First-principles data

When the (100) surface of MnAuSn (F-43m) is calculated with r2SCAN meta-GGA, the work function is 4.43 eV.